[r2SCAN+rVV10] triclinic BeGeTe6W2 (P-1): magnetization M = 0.00 μB/atom